Computed values

Compound	Case	Theory	Remark	Equilibrium trap charge state with EF at Ev of a-InGaZnO₄ [e]	Stable charge state at the CBM of amorphous InGaZnO₄ [e]
N-decorated O vacancy near the interface of amorphous SiO₂ on amorphous InGaZnO₄	distance from interface 2 into the amorphous InGaZnO₄: 1.2 Å	r2SCAN meta-GGA	one site in one model; shallow levels aren't counted; a charge that is stable in HSE06 wasn't tried in r2SCAN	0.00	-1
oxygen vacancy (V_O) close to the interface between amorphous Al₂O₃ and amorphous InGaZnO₄	mixed Al/Ga coordination (2 Al, 1 Ga), 1.2 Å inside a-Al₂O₃ from interface 1	TASK	one site in one model; shallow levels aren't counted; includes a wider rearrangement of the stack; a lower structure may be missing	2	0.00
interstitial O near the interface of amorphous HfO2 on amorphous InGaZnO4	3.9 Å into the amorphous HfO2 from interface 1, bonded to 3 Hf + 1 O at charge +2, bonded to 3 Hf at charge -2	r2SCAN meta-GGA	one site in one model; shallow levels aren't counted; includes a wider rearrangement of the stack; the defect moves or rebonds away from this site; its depth differs with its charge	2	-2